First-principles data

TiAl3-type Pd3Ta, (101) surface, terminated by half a layer of Pd over Pd and Ta / DFT-r2SCAN / surface energy σ 2.4 J/m2
Cu3TmBa2O6 [P4/mmm, No. 123], (102) surface, terminated by half a layer of Tm over O / DFT-r2SCAN / surface energy σ 1.2 J/m2
SnInAg2S4 [Pmn2_1, No. 31], (110) surface, terminated by InS over S / r2SCAN+rVV10 / surface energy σ 0.3 J/m2
Bi2Te2O7 [C2/m, No. 12], (001) surface, terminated by half a layer of O over Te / DFT-r2SCAN / surface energy σ 0.4 J/m2
PdSe2O5 [C2/c, No. 15], (100) surface, terminated by Se over 2 O / r2SCAN+rVV10 / surface energy σ 0.2 J/m2
6-MnP4 [P-1, No. 2], (010) surface, terminated by half a layer of P over P / DFT-r2SCAN / surface energy σ 1.7 J/m2
Ru2InO6 [P-3m1, No. 164], (0001) surface, terminated by In over 3 O / DFT-r2SCAN / surface energy σ 0.9 J/m2
Cu2GdSi2 [I4/mmm, No. 139], (103) surface, terminated by Cu over Si / DFT-r2SCAN / surface energy σ 1.4 J/m2
Sn5TeSe4 [C2/m, No. 12], (010) surface, terminated by Sn5TeSe4 over Sn5TeSe4 / r2SCAN+rVV10 / surface energy σ 0.5 J/m2
BiPd2La2 [P4/mbm, No. 127], (100) surface, terminated by La over Pd / r2SCAN+rVV10 / surface energy σ 1.3 J/m2
ZnKAs [P6_3/mmc, No. 194], (11-20) surface, terminated by half a layer of ZnKAs over ZnKAs / r2SCAN+rVV10 / surface energy σ 0.7 J/m2
KNOF2 [Pnma, No. 62], (001) surface, terminated by O over K / DFT-r2SCAN / surface energy σ 0.2 J/m2
Fe3Sr2O3Se2 [Pbam, No. 55], (010) surface, terminated by Se over Sr / DFT-r2SCAN / surface energy σ 0.7 J/m2
MoFeO4 [P2/c, No. 13], (010) surface, terminated by 2 O over Mo / r2SCAN+U / surface energy σ 0.6 J/m2
NdP5 [P21/m], (100) surface, ending in Nd over 3 P / DFT-r2SCAN / surface energy σ 0.7 J/m2
RhZnMgO4 [Imma, No. 74], (101) surface, terminated by half a layer of Mg over Zn / DFT-r2SCAN / surface energy σ 1.3 J/m2